Simulation summary

According to r2SCAN meta-GGA, Sc₄IrCu₂Ga (#166) has an absorption cross section per particle volume (C_abs/V) for a small sphere immersed in water, 400 to 700 nm of 18 μm²/μm³ and an absorption cross section per particle volume (C_abs/V) for a small sphere immersed in water, 700 to 1350 nm of 8.3 μm²/μm³.
At the r2SCAN meta-GGA level, Mg₃Rh₃Ge (#166) shows an absorption cross section per particle volume (C_abs/V) for a small sphere immersed in water, 400 to 700 nm of 18 μm²/μm³ and an absorption cross section per particle volume (C_abs/V) for a small sphere immersed in water, 700 to 1350 nm of 4.5 μm²/μm³.
At the r2SCAN+rVV10 level, Y₅Te₃ (#193) shows an absorption cross section per particle volume (C_abs/V) for a small sphere immersed in water, 400 to 700 nm of 27 μm²/μm³ and an absorption cross section per particle volume (C_abs/V) for a small sphere immersed in water, 700 to 1350 nm of 6.4 μm²/μm³.
According to r2SCAN meta-GGA, V₂ZnAl (#123) has an absorption cross section per particle volume (C_abs/V) for a small sphere immersed in water, 400 to 700 nm of 9.2 μm²/μm³ and an absorption cross section per particle volume (C_abs/V) for a small sphere immersed in water, 700 to 1350 nm of 3.3 μm²/μm³.